Calculated properties

compound, theory, remark, result
Pa-3 PtP2(110) on P21/c SrBiO3(010), r²SCAN+rVV10 with HSE06 band edges, -, valence-band edge of PtP2 above that of SrBiO3 0.118 eV; conduction-band edge of PtP2 above that of SrBiO3 0.785 eV
lorándite TlAsS2(001)/monoclinic Ga2O3(100), r²SCAN+rVV10 with HSE06 band edges, -, valence-band edge of TlAsS2 above that of Ga2O3 1.91 eV; conduction-band edge of TlAsS2 above that of Ga2O3 -0.103 eV
cubic Si(100)/monoclinic As2Te3(001), r²SCAN+rVV10 with HSE06 band edges, -, valence-band edge of Si above that of As2Te3 -0.274 eV; conduction-band edge of Si above that of As2Te3 0.177 eV
rhombohedral Bi2Se3(0001)/cubic CdS(111)A, r²SCAN+rVV10 with HSE06 band edges, -, valence-band edge of Bi2Se3 above that of CdS -0.365 eV; conduction-band edge of Bi2Se3 above that of CdS -2.25 eV
R-3m Sr3V2O8(01-12) on P-4m2 Si3Ge(112) [diamond structure (110)], r²SCAN+rVV10 with HSE06 band edges, -, valence-band edge of Sr3V2O8 above that of Si3Ge -4.02 eV; conduction-band edge of Sr3V2O8 above that of Si3Ge 0.390 eV
rhombohedral MgAl2Se4(0001)/antifluorite Li2O(111), r²SCAN+rVV10 with HSE06 band edges, -, valence-band edge of MgAl2Se4 above that of Li2O -0.184 eV; conduction-band edge of MgAl2Se4 above that of Li2O -4.89 eV
Fm-3m LuN(100) on Fd-3m Si(100), r²SCAN+rVV10 with HSE06 band edges, -, valence-band edge of LuN above that of Si -0.897 eV; conduction-band edge of LuN above that of Si -0.949 eV
hexagonal CdSe(10-10)/cubic Rb2TeCl6(111), r²SCAN+rVV10 with HSE06 band edges, -, valence-band edge of CdSe above that of Rb2TeCl6 1.28 eV; conduction-band edge of CdSe above that of Rb2TeCl6 -0.342 eV
cubic LiCl(100)/CsCl-type TlCl(100), r²SCAN+rVV10 with HSE06 band edges, -, valence-band edge of LiCl above that of TlCl -2.58 eV; conduction-band edge of LiCl above that of TlCl 3.04 eV
"hexagonal CaIn2P2(0001)/cubic InP(111)B, coincidence cell 2", r²SCAN+rVV10 with HSE06 band edges, -, valence-band edge of CaIn2P2 above that of InP 0.588 eV; conduction-band edge of CaIn2P2 above that of InP 0.347 eV
"Fm-3m BaSe(100) on Fd-3m Si(100), fit 2", r²SCAN+rVV10 with HSE06 band edges, -, valence-band edge of BaSe above that of Si -1.79 eV; conduction-band edge of BaSe above that of Si -0.242 eV
tetragonal PtS(101)/cubic SnTe(100), r²SCAN+rVV10 with HSE06 band edges, -, valence-band edge of PtS above that of SnTe -0.943 eV; conduction-band edge of PtS above that of SnTe 0.369 eV
Fm-3m CaTe(100) on P63cm YInO3(10-10), r²SCAN+rVV10 with HSE06 band edges, -, valence-band edge of CaTe above that of YInO3 3.17 eV; conduction-band edge of CaTe above that of YInO3 1.62 eV
Imma Zn2SnO4(101) [spinel (111)] on R-3 CaSnO3(01-12), r²SCAN+rVV10 with HSE06 band edges, -, valence-band edge of Zn2SnO4 above that of CaSnO3 0.685 eV; conduction-band edge of Zn2SnO4 above that of CaSnO3 -1.30 eV
monoclinic ScAl3N4(010) [wurtzite (11-20)]/rhombohedral MgTiO3(01-12), r²SCAN+rVV10 with HSE06 band edges, -, valence-band edge of ScAl3N4 above that of MgTiO3 1.49 eV; conduction-band edge of ScAl3N4 above that of MgTiO3 1.26 eV
I4/mmm Ba4Sb2O(001) on Cmc21 Ge2ON2(110), r²SCAN+rVV10 with HSE06 band edges, -, valence-band edge of Ba4Sb2O above that of Ge2ON2 3.52 eV; conduction-band edge of Ba4Sb2O above that of Ge2ON2 0.0166 eV
tetragonal AgAlSe2(110)/rhombohedral RbTbSe2(10-11), r²SCAN+rVV10 with HSE06 band edges, 4f levels left out, valence-band edge of AgAlSe2 above that of RbTbSe2 0.107 eV; conduction-band edge of AgAlSe2 above that of RbTbSe2 -0.119 eV
antiperovskite Na3OCl(100)/sodalite-type Ca4Al6O13(100), r²SCAN+rVV10 with HSE06 band edges, -, valence-band edge of Na3OCl above that of Ca4Al6O13 2.75 eV; conduction-band edge of Na3OCl above that of Ca4Al6O13 0.811 eV
orthorhombic Ta3N5(110)/monoclinic ScAl3N4(010) [wurtzite (11-20)], r²SCAN+rVV10 with HSE06 band edges, -, valence-band edge of Ta3N5 above that of ScAl3N4 1.07 eV; conduction-band edge of Ta3N5 above that of ScAl3N4 -1.74 eV
cubic LaN(100)/cubic SiGe(110), r²SCAN+rVV10 with HSE06 band edges, -, valence-band edge of LaN above that of SiGe -0.853 eV; conduction-band edge of LaN above that of SiGe -1.22 eV
"F-43m SiC(110) on Cc Cu2GeS3(010), fit 2", r²SCAN+rVV10 with HSE06 band edges, -, valence-band edge of SiC above that of Cu2GeS3 -0.974 eV; conduction-band edge of SiC above that of Cu2GeS3 0.0194 eV
rhombohedral RbSmO2(0001)/zircon-type TaBO4(100), r²SCAN+rVV10 with HSE06 band edges, 4f levels left out, valence-band edge of RbSmO2 above that of TaBO4 4.02 eV; conduction-band edge of RbSmO2 above that of TaBO4 3.61 eV
I-42d AgInSe2(101) on R-3m RbNdS2(0001), r²SCAN+rVV10 with HSE06 band edges, 4f levels left out, valence-band edge of AgInSe2 above that of RbNdS2 -0.923 eV; conduction-band edge of AgInSe2 above that of RbNdS2 -3.12 eV
P21/m ZrSe3(001) on R-3m Sb2Te3(0001), r²SCAN+rVV10 with HSE06 band edges, -, valence-band edge of ZrSe3 above that of Sb2Te3 -0.724 eV; conduction-band edge of ZrSe3 above that of Sb2Te3 0.0108 eV
tetragonal ZrO2(001)/cubic GeTe(100), r²SCAN+rVV10 with HSE06 band edges, -, valence-band edge of ZrO2 above that of GeTe -4.57 eV; conduction-band edge of ZrO2 above that of GeTe 0.837 eV
I-42m Ag2BaGeS4(001) on Fd-3m C(100), r²SCAN+rVV10 with HSE06 band edges, -, valence-band edge of Ag2BaGeS4 above that of C 0.333 eV; conduction-band edge of Ag2BaGeS4 above that of C -3.35 eV
P63/mmc InSe(0001) on Pmc21 AlGaN2(010) [wurtzite (10-10)], r²SCAN+rVV10 with HSE06 band edges, -, valence-band edge of InSe above that of AlGaN2 0.818 eV; conduction-band edge of InSe above that of AlGaN2 -2.45 eV
rock-salt KH(110)/tetragonal AgGaSe2(101), r²SCAN+rVV10 with HSE06 band edges, -, valence-band edge of KH above that of AgGaSe2 -0.768 eV; conduction-band edge of KH above that of AgGaSe2 2.35 eV
Pnma Sr2Si(010) on Pn-3m SiC2N4(111), r²SCAN+rVV10 with HSE06 band edges, -, valence-band edge of Sr2Si above that of SiC2N4 3.37 eV; conduction-band edge of Sr2Si above that of SiC2N4 -1.41 eV
cubic Rb2S(110)/tetragonal CuGaS2(110), r²SCAN+rVV10 with HSE06 band edges, -, valence-band edge of Rb2S above that of CuGaS2 -0.720 eV; conduction-band edge of Rb2S above that of CuGaS2 0.0565 eV
P-4m2 HgCdTe2(100) [zincblende (110)] on Fm-3m CaF2(110), r²SCAN+rVV10 with HSE06 band edges, -, valence-band edge of HgCdTe2 above that of CaF2 4.97 eV; conduction-band edge of HgCdTe2 above that of CaF2 -4.09 eV
"orthorhombic GeS(100)/TiO2(100) (P42/mnm), coincidence cell 2", r²SCAN+rVV10 with HSE06 band edges, -, valence-band edge of GeS above that of TiO2 2.75 eV; conduction-band edge of GeS above that of TiO2 1.06 eV